{"compound": "gas-phase protolysis Ti(N(CH3)2)4 + CH3CH(CH3)OH → Ti(CH3CH(CH3)O)(N(CH3)2)3 + HN(CH3)2", "method": "r2SCAN-D4//ωB97X-D3(BJ)", "remark": "the same calculation in ωB97M-V missed its lab check on activation energies", "activation enthalpy ΔH‡ at 298 K for the singlet pathway from isolated reactants [kJ/mol]": -20.2}